Crystal, System, Functional, Remark, Result
the reaction CH2CH* → CH2* + CH* on Mo(110), -, harmonic transition-state theory on RPBE//rev-vdW-DF2, "the barrier may be far too high, as the path may not begin at the reactant's lowest pose; only an estimate, as no saddle converged", "log10 of the forward rate constant in s⁻¹ at 200 °C 3.8; log10 of the forward rate constant in s⁻¹ at 300 °C 5.5; log10 of the forward rate constant in s⁻¹ at 400 °C 6.7; lg(k_rev/s⁻¹) at 300 °C, site-normalised, unit coverages 0.3"
the reaction SiF* → F* + Si* on Ru(0001), -, harmonic transition-state theory on rev-vdW-DF2, this method missed its lab check on barriers, "log10 of the forward rate constant in s⁻¹ at 200 °C -5.0; log10 of the forward rate constant in s⁻¹ at 300 °C -1.8; log10 of the forward rate constant in s⁻¹ at 400 °C 0.4; lg(k_rev/s⁻¹) at 300 °C, site-normalised, unit coverages 9.0"
acac-release step BH₂OC(CH₃)(CHC(CH₃)(O))* ⟶ acac* + BH₂* at the Rh(211) surface, acac: acetylacetonate, harmonic transition-state theory on r2SCAN+rVV10//rev-vdW-DF2, the same calculation in rev-vdW-DF2 missed its lab check on barriers; the slab's lower magnetic state isn't used, "log10 of the forward rate constant in s⁻¹ at 200 °C 4.1; log10 of the forward rate constant in s⁻¹ at 300 °C 5.7; log10 of the forward rate constant in s⁻¹ at 400 °C 6.9; lg(k_rev/s⁻¹) at 300 °C, site-normalised, unit coverages 4.6; log10 of the reaction probability per incident gas molecule at 300 °C 0.0"